- wurtzite GaN (P6<sub>3</sub>mc), F<sub>i</sub>–O<sub>N</sub> center, charge +1, spin 1/2, about C1 symmetry, nucleus: Ga with 4 N at 1.94 to 1.95 Å, 1.95 Å from the atom with the most spin: r2SCAN on HSE06 geometries (remark: this charge is never the stable one; the isotropic part lacks core polarization; in a test radical the isotropic part was over 25% off the all-electron value) ⁶⁹Ga isotropic hyperfine coupling -76.6 MHz, anisotropic part (A∥ − a<sub>iso</sub>)/2 of the ⁶⁹Ga hyperfine interaction -2.32 MHz